DFT results

compound; space group; functional; average nearest-neighbor distance at the 16-coordinate Ti site [Å]
LaTiFe₄Si₄; C2/m; PBE; 3.027
Ti₂V₂WMo; C2/m; PBE; 3.047